Simulation summary

Within HISS, TiRh2Ni [P4/mmm] is found to have a density of electronic states g(E) within roughly 0.4 eV on either side of the Fermi level of 0.574 states/eV per atom. The (001) surface of ZrCuGe [Pnma] (3.7 Å film) was studied in HISS, where its density of electronic states g(E) within roughly 0.2 eV on either side of the Fermi level equals 0.419 states/eV per atom. Within PBEsol, Hf8C2N3 [#12] is found to have a density of electronic states g(E) within roughly 0.4 eV on either side of the Fermi level of 0.434 states/eV per atom. Within r2SCAN, the (11-20) facet of Fe2Si (diiron silicide) [#164] (3.9 Å film) (remark: doubtful) is found to have a work function of 4.67 eV. intermetallic CoPt4Cu7 [#10] was studied in r2SCAN+rVV10, where its density of electronic states g(E) within roughly 0.4 eV on either side of the Fermi level equals 0.481 states/eV per atom, its spin polarization P close to the Fermi level equals -13.48 % and its max. atomic spin moment ms equals 2.184 μ_B. The point defect Ag(Ir) (next to 2 Fe, 8 Ir and 2 Pt) in intermetallic FeIr6Pt [#123] (1 in 24) was studied in PBEsol, where its density of electronic states g(E) within roughly 0.4 eV on either side of the Fermi level equals 1.138 states/eV per atom, its spin polarization P close to the Fermi level equals 14.08 %, its M_tot per cell equals 7.617 μ_B and its max. atomic spin moment ms equals 2.342 μ_B. The point defect Ge(Cu) in 2H-CuYO2 [#194] (1 in 8) was studied in vdW-DF, where its M_tot per cell equals 0.998 μ_B and its max. atomic spin moment ms equals 0.253 μ_B. Within PBEsol, the potassium silver oxide KAgO2 [#63] is found to have a polycrystalline shear modulus in the Voigt-Reuss-Hill approximation of 15.62 GPa, a Hill-averaged Young's modulus of 40.55 GPa, a Poisson's ratio (Voigt–Reuss–Hill average) of 0.298, a longitudinal sound speed in the polycrystalline material of 3.699 km/s, a transverse sound velocity vt of the polycrystalline aggregate of 1.986 km/s and a Debye temperature from elastic constants of 248.5 K. TiSn2Te2Se4 [#12] was studied in HSE06 (remark: doubtful: it includes the strain energy of another functional's geometry), where its enthalpy of formation equals -0.47 eV per atom. Within r2SCAN, the point defect Ga(Al) (7-fold site) in intermetallic SrY2Ag2Al7 [#166] (1 in 28) is found to have a substitution energy E_sub of -0.09 eV. Within MACE-MPA-0 (machine-learned potential), Pb substituting for Sn (site 2 of 2) in Ba4Sn3O10 [I4/mmm] (1 in 6) is found to have a substitution energy E_sub of 2.60 eV. The point defect C(i)⁰ in Ti6CO2 [#58] (36-atom cell) was studied in HSE06 (remark: doubtful: a label or description may not fit the structure that was computed), where its density of electronic states g(E) within roughly 0.4 eV on either side of the Fermi level equals 0.423 states/eV per atom. the cesium telluride Cs2Te3 [#71] was studied in LAK (remark: doubtful: it includes the strain energy of another functional's geometry), where its enthalpy of formation equals -0.85 eV per atom. The (101) surface of InGaTe2 [I4/mcm] (10.4 Å film) was studied in MGGAC, where its electron affinity equals 4.29 eV. The point defect Cd(Zn) in lanthanum iron zinc carbide La2FeZnC [#123] (1 in 6) was studied in HSE06 (remark: doubtful: the cells may be in different spin or electronic states, so their differences needn't come from the stated change), where its density of electronic states g(E) within roughly 0.4 eV on either side of the Fermi level equals 0.556 states/eV per atom. CdK2GeS4 [#121] was studied in HSE06, where its computed Eg equals 3.82 eV. PbZr3O7 [P21/m] was studied in r2SCAN50, where its computed Eg equals 6.93 eV. Within HSE06, intermetallic ScTaCr4 [#216] is found to have a density of electronic states g(E) within roughly 0.4 eV on either side of the Fermi level of 0.391 states/eV per atom, a polycrystalline shear modulus in the Voigt-Reuss-Hill approximation of 76.29 GPa, a Hill-averaged Young's modulus of 205.4 GPa, an elastic stiffness coefficient c11 of 296.8 GPa, an elastic stiffness coefficient c12 of 185.6 GPa and an elastic stiffness coefficient c44 of 94.32 GPa. the lanthanum palladium nickel boride LaPdNi3B [#191] was studied in LDA, where its density of electronic states g(E) within roughly 0.4 eV on either side of the Fermi level equals 0.463 states/eV per atom. The point defect V(In)⁰ (next to 2 In and 4 Sb) in In6AsSb5 [#99] (24-atom cell, from the pure elements) was studied in rMS-RPBEl (remark: doubtful: it includes the strain energy of another functional's geometry), where its defect formation energy equals 0.19 eV. Within PBEsol, Hg3ZnCd6Se2Te8 [#6] is found to have an enthalpy of formation of -0.33 eV per atom. K8Na4P2BiSb [#44] was studied in HSE06 (remark: doubtful: it includes the strain energy of another functional's geometry), where its K4Na2PSb–K4Na2PBi mixing energy (P-6m2 endmembers as reference) equals 0.215 meV/atom. N substituting for O (next to 1 Ni and 3 Sc) in CaSc4NiO8 [R3m] (1 in 16) was studied in r2SCAN+rVV10 (remark: doubtful: the run may have ended in a false, metastable or unconverged electronic or spin state), where its M_tot per cell equals 5 μ_B and its max. atomic spin moment ms equals 1.801 μ_B. Within r2SCAN, Cd substituting for Ag in RaAgSF [P4/nmm] (1 in 8) is found to have a substitution energy E_sub of 0.69 eV.